{"formula": "bimolecular oxidative-addition reaction between Pt(CH3)2(CO)(g) and HCl(g) producing PtH(CH3)2Cl(CO)(g)", "xc": "ωB97X-D3(BJ)", "Hirshfeld charge q_Pt in reactant 1 [e]": 0.26, "d(Cl–H) of the reacting bond in the second reactant [Å]": 1.28, "Mayer's bond order for the reacting chlorine-hydrogen bond in the second-listed reactant": 0.99, "Hirshfeld charge of the chlorine atom in the second reactant [e]": -0.13}
{"formula": "reactant complex of the gas-phase reaction Ru(cymene) + Si(OH)4 → RuH(OSi(OH)3)(cymene)", "case": "triplet; second reactant: a molecular model of a silanol, in a model with no Si-H; surface modeled: silica; cymene: p-cymene", "xc": "r²SCAN-D4//ωB97X-D3(BJ) (ωB97X-V for some structures)", "remark": "not checked against measurements", "ΔH_298 with respect to the isolated reactants [kJ mol⁻¹]": -86.3}
{"formula": "thermal ALD of Ni2Si on Ni-terminated δ-Ni2Si(100) (axes b < a < c) from Ni(iPr-amd)2, then SiCl4, then H2", "case": "doses: 10 Pa for 2 s then 100 Pa for 10 s then 100 Pa for 10 s, with 5 s purges, iPr-amd: N,N'-diisopropylacetamidinate", "xc": "a mean-field microkinetic model on optB88-vdW//rev-vdW-DF2 (worse than guessing on published processes)", "remark": "this model missed its lab check; growth from the precursor alone may be false; the model has no sink for the precursor's carbon, so any that stays limits growth; unlimited, CVD-like growth from an endless supply of gas, off the film's composition, with solid C favoured; the precursor alone deposits more if its residues can form a compound", "net Ni GPC at 300 °C [atoms/nm²]": 110, "net Si GPC at 300 °C [atoms/nm²]": 1.7}
{"formula": "CH3NC(CH2)NCH3 adsorbed on Cl-precovered (5.4 nm⁻²) Si-terminated CoSi2(111)", "case": "A = 1.12 nm²", "xc": "rev-vdW-DF2", "remark": "this method missed its lab check on clean surfaces; the surface itself rearranges; the layer has a lower arrangement that the search missed", "ΔEf (vs. CH4(g), NH3(g), H2(g)) [eV]": 2.78, "ΔE_ads relative to the clean surface (positive = weaker adsorption) [eV]": -0.83}